Computed values

Sr4YSc7O16 in Pm by DFT (r2SCAN) → mean distance from Y to its 6 nearest neighbours 2.245 Å, mean distance from Sc to its 6 nearest neighbours 2.147 Å
In4AlGaP2Sb4 in P1 by PET-OMat-S (machine-learned potential) → longitudinal speed of sound in a polycrystal 4.022 km/s, transverse speed of sound in a polycrystal 2.256 km/s, elastic Debye temperature 238.8 K